Calculated properties

When trigonal Bi1 Cl6 Tl1 (P312) is calculated with MN12-SX, the calculated electronic band gap is 3.0 eV.
When Hf4GeC2P (P-6m2) is calculated with HISS, the calculated electronic band gap is 0.0 eV.
When tetragonal Co1 Ge2 Ir1 La1 (I-4m2) is calculated with PBEsol+SOC, the calculated electronic band gap is 0.0 eV.
We ran r2SCAN+SOC on CuAu-I-type IrMn (+5.4% [110]/[001] shear strain) and found that its calculated electronic band gap is 0.0 eV.